Computed values

According to r2SCAN, an O vacancy with added 2 H near the interface of SiO2 on the polar faces of 4H-SiC (model 3) (0.8 Å into the amorphous SiO2 from interface 1, the Si face (0001) of 4H-SiC against SiO2) (remark: one site in one model; the same calculation in HSE06 missed its lab check) has a (+2/0) charge transition level above the VBM of 4H-SiC of 0.42 eV.